Calculated properties

## zinc-blende SiGe, Co interstitial defect (Co_i), ordered alloy, charge +1, total spin 1, pseudo-Td
r2SCAN on HSE06 geometries results
net spin on all the Co atoms: 1.71 electrons
net spin on all the Ge atoms: 0.00 electrons
net spin on all the Si atoms: 0.29 electrons

## HfSiO4 (I41/amd), Co on Hf's site, charge 0, spin 5/2, about Cs symmetry
DD-PBE0 on HSE06 geometries results
net spin on all the Co atoms: 3.27 electrons
net spin on all the Hf atoms: -0.01 electrons
net spin on all the O atoms: 1.73 electrons
net spin on all the Si atoms: 0.01 electrons